At the DD-PBE0 on HSE06 geometries level, an interstitial H atom (H_{i}) in Ge (at the measured lattice, charge 0, spin 1/2, about D3d symmetry, nucleus: Ge with 4 Ge at 2.45 Å, 4.02 Å from the atom with the most spin, mean of 12 alike) (remark: this charge is never the stable one; probably depends on the cell's size; the isotropic part lacks core polarization) shows an isotropic component of the germanium-73 hyperfine tensor of -7.79 MHz and an anisotropic ⁷³Ge hyperfine coupling constant b (A∥ = a + 2b) of 0.03 MHz.